| compound | symmetry | theory | computed E_gap [eV] |
|---|---|---|---|
| BiVO2(SeO3)2 | P2_1/c, monoclinic | optB88-vdW | 2.22 |